Computed values

Formula; Case; Method; Calculated energy gap [eV]
TiIrAl2; thin film exposing the (100) face, about 8 Å thick, with Pt for the outermost Al; HSE06; 0.00